{"compound": "orthorhombic K40Cu7AsO16Se8", "space_group": "#44", "method": "HSEsol", "ΔH_f [eV per atom]": -1.15}
{"compound": "orthorhombic Zr (zirconium)", "space_group": "#63", "method": "r2SCAN", "ΔH_f [eV per atom]": 0.03}
{"compound": "triclinic GdGe16PTe30", "space_group": "#1", "method": "r2SCAN+rVV10", "ΔH_f [eV per atom]": -0.06}
{"compound": "Ba2AgBr3", "space_group": "P21/m", "method": "r2SCAN+rVV10", "ΔH_f [eV per atom]": -1.85}